First-principles data

According to scalar-relativistic r2SCAN, an isolated neutral He–W atom pair (most stable electronic state found, E = 0 for the dissociated atoms) (remark: not checked against measurements) has a pair potential V(r) at r = 0.1 Å of 9151.0 eV, a pair potential V(r) at r = 0.125 Å of 6259.5 eV, a pair potential V(r) at r = 0.15 Å of 4477.6 eV, a pair potential V(r) at r = 0.2 Å of 2483.6 eV, a pair potential V(r) at r = 0.25 Å of 1505.1 eV and a pair potential V(r) at r = 0.3 Å of 981.6 eV.
At the scalar-relativistic LDA level, an isolated pair of neutral B and K atoms (lowest electronic state found, relative to the separate atoms) (remark: not checked against measurements) shows a pair potential V(r) at r = 1.3 Å of 7.421 eV, a pair potential V(r) at r = 1.4 Å of 5.056 eV, a pair potential V(r) at r = 1.5 Å of 3.422 eV, a pair potential V(r) at r = 1.6 Å of 2.219 eV, a pair potential V(r) at r = 1.8 Å of 0.583 eV and a pair potential V(r) at r = 2 Å of -0.376 eV.
According to scalar-relativistic MP2, an isolated neutral K–La atom pair (most stable electronic state found, E = 0 for the dissociated atoms) (remark: not checked against measurements) has a pair potential V(r) at r = 2.8 Å of 0.562 eV and a pair potential V(r) at r = 3 Å of 0.280 eV.
According to scalar-relativistic Hartree-Fock, an isolated neutral Be–Si atom pair (most stable electronic state found, E = 0 for the dissociated atoms) (remark: not checked against measurements) has a pair potential V(r) at r = 2 Å of -0.699 eV.